Computed values

SiTeSe (space group P2_1/c)
functional: r2SCAN+D4
modulus of rigidity (G): 7 GPa
Young's modulus: 17 GPa

Sc3ReB7 (space group Cmcm)
functional: DFT (r2SCAN)
theoretical density: 5.81 g/cm^3
ΔE vs. competing phases: 19 meV per atom
atomization energy per atom: 6.50 eV per atom
N(EF): 0.19 per eV per atom

Bi2WO6 (space group Aea2), gap: HSE06, wavelength: 589, thickness: 500
functional: r2SCAN with spin-orbit coupling, by independent particles and with the shift to HSE06's gap, at long wavelengths
static refractive index (independent-particle approximation with spin-orbit coupling): 2.37
static birefringence Δn (IPA, with SOC): 0.039

Sn3Pd4Sr2 (space group Cmce)
functional: DFT (r2SCAN)
magnetic moment per atom: 0.00 μB per atom